Calculated properties

Q: What does r2SCAN meta-GGA give for Al3GaAuCu3O8 (R-3m)?
A: The high-frequency dielectric constant ε_∞ (r2SCAN) is 5.83.

Task: estimate the r2SCAN meta-GGA result for interstitial He in Ti5O (C2/c).
Answer: binding energy of a single interstitial He atom -2.82 eV, relaxation volume of one He interstitial 5.7 Å³ and change in total magnetization of the cell upon insertion of one He atom 0.00 Bohr magnetons

Q: What does r²SCAN+rVV10, against HSE06's band edges give for Te vacancy in BaCa4Te5 (R-3m)?
A: The donor energy level below the bottom of the conduction band is 0.17 eV and the energy separation between the deepest defect level and the nearest band edge is 1.00 eV.

Task: estimate the r²SCAN+rVV10 result for a Cu_i center in VSn2InHg4Rb8Te16 (P-42m).
Answer: binding energy of a single interstitial Cu atom 0.20 eV, relaxation volume of one Cu interstitial 14.0 Å³ and change in total magnetization of the cell upon insertion of one Cu atom 1 Bohr magnetons